Computed values

Q: What does r2SCAN meta-GGA give for Ge3SnTe4 (No. 166)?
A: The heat of formation is -0.06 eV/atom.

Q: What does r2SCAN+rVV10 give for AgFe2IO6 (R3)?
A: The magnetic moment per atom is 0.00 μ_B/atom.

Q: What does DFT (PBEsol) give for CsH (R3m)?
A: The frequency of the lowest Γ-point optical mode (negative values denote imaginary frequencies) is 36.70 cm-1, the average high-frequency dielectric constant is 3.334, the isotropically averaged refractive index n(λ → ∞) is 1.826 and the birefringence Δn (ne − no) is 0.047.
Experiment gives CsH (Fm-3m) a refractive index of 1.28 (at 589 nm).

Task: estimate the HSE06 hybrid DFT result for Sn2GeC5 (No. 6).
Answer: calculated band gap 0.00 eV

Q: What does DFT (PBEsol) give for NbV2C2 (No. 15)?
A: The heat of formation is -0.56 eV/atom.

Task: estimate the r2SCAN meta-GGA result for Be2Zn2S3Te (Amm2) (at 4 GPa).
Answer: static dielectric constant 8.5

Task: estimate the PET-OMAD-S (machine-learned potential) result for GaMg2CuS4 (No. 82).
Answer: frequency of the lowest Γ-point optical mode (negative values denote imaginary frequencies) 90.95 cm-1

Task: estimate the MACE-MPA-0+D3(BJ) (machine-learned potential) result for AlInAg2O4 (No. 164) (remark: without LO-TO splitting).
Answer: highest phonon wavenumber at q = 0 (without LO–TO splitting) 638 cm-1

Q: What does HSE06 hybrid DFT give for YLuO3 (Pnma) (+1.5% biaxial strain in the (001) plane)?
A: The calculated band gap is 6.02 eV.

Q: What does r2SCAN+rVV10 give for BaSbP (No. 65) (under 4.5 GPa pressure) (remark: doubtful)?
A: The near-Fermi-level density of states (DOS, window half-width ≈ 0.2 eV) is 0.254 states/eV per atom.

Task: estimate the HSE06 hybrid DFT result for calcite CaCO3 (R-3c) (at 4 GPa).
Answer: unit cell dimension a 4.976 Å, c lattice constant 16.61 Å, density 2.800 g/cm3, average distance from each atom to its closest neighbor 1.491 Å, shortest bond length from Ca to its first coordination sphere 2.331 Å and largest Ca–ligand distance in the first coordination shell 2.331 Å
In the lab, CaCO3 (calcite, R-3c) at ambient pressure shows a density of 2.71 g/cm³ (at STP). In the lab, CaCO3 (trigonal, R-3c) at ambient pressure shows a = 4.99, c = 17.002 Å.

Task: estimate the DFT (PBEsol) result for Ga6InP7 (No. 160) (under biaxial strain of +2% in the (0001) plane).
Answer: cell volume per atom 21.5 Å³ per atom

Task: estimate the r2SCAN meta-GGA result for LuInTa2O8 (Cm).
Answer: heat of formation -3.01 eV/atom

Task: estimate the HSE06 hybrid DFT result for CsKAuBi (Ama2) (remark: doubtful).
Answer: directionally averaged hole effective mass (harmonic mean) 1.048 m0

Task: estimate the DFT (PBEsol) result for Mg2Sc (No. 63).
Answer: near-Fermi-level density of states (DOS, window half-width ≈ 0.2 eV) 0.816 states/eV per atom

Task: estimate the DFT-LDA result for MnSr2O2Cl2 (No. 139) (uniaxially strained by +1.6% along [001]).
Answer: calculated band gap 0.00 eV

Q: What does optB88-vdW give for VTiCSi (No. 164)?
A: The calculated band gap is 0.00 eV.

Task: estimate the MACE-MPA-0 (machine-learned potential) result for Hf3Ni6Zn2Ga (Immm) (remark: without LO-TO splitting).
Answer: highest phonon wavenumber at q = 0 (without LO–TO splitting) 195 cm-1

Q: What does PET-OMat-S (machine-learned potential) give for NbTiSc2O7 (No. 8)?
A: The K0 is 117 GPa.

Task: estimate the r2SCAN+SOC result for TiZr5Si4 (No. 83).
Answer: cell volume per atom 18.2 Å³ per atom

Q: What does rVV10 give for NbMo2Se2Te4 (P3m1)?
A: The heat of formation is -0.37 eV/atom.

Q: What does DFT (PBEsol) give for AlAgS2 (No. 194)?
A: The static dielectric constant is 10.2.

Task: estimate the WC result for SnPtLa (No. 187) (-3.6% biaxial strain parallel to (11-20), zero out-of-plane strain).
Answer: near-Fermi-level density of states (DOS, window half-width ≈ 0.2 eV) 0.528 states/eV per atom and avg. Fermi velocity vF 4.260 10⁵ m/s

Task: estimate the DFT (PBEsol) result for Cd2Hg2S3Te (No. 160).
Answer: K0 54 GPa